Computed values

Calculations on V_O in a-In-Ga-Zn-O (In:Ga:Zn = 2:1:1) (averaged across sites) with DD-PBE0 + transition-state theory with r2SCAN prefactors (remark: a learned potential made the glass; not checked against measurements) yield a log10 k_hop(100 °C) in s⁻¹, minimum-E_m vacancy jump, vacancy charge +2 of 4.4, a log10 k_hop(250 °C) in s⁻¹, minimum-E_m vacancy jump, vacancy charge +2 of 6.7 and a log10 k_hop(400 °C) in s⁻¹, minimum-E_m vacancy jump, vacancy charge +2 of 8.1.

Calculations on molecular H2 trapped interstitially in an amorphous In/Ga/Zn oxide, In:Ga:Zn = 4:2:3 (averaged over sites bordering voids) with r2SCAN + transition-state theory (remark: a learned potential made the glass; not checked against measurements) yield a decimal logarithm of the per-second rate of the lowest-barrier step from H2 to a metal-bonded H plus a hydroxyl group at 100 °C, charge 0 of 7.1, a decimal logarithm of the per-second rate of the lowest-barrier step from H2 to a metal-bonded H plus a hydroxyl group at 250 °C, charge 0 of 8.6 and a decimal logarithm of the per-second rate of the lowest-barrier step from H2 to a metal-bonded H plus a hydroxyl group at 400 °C, charge 0 of 9.5.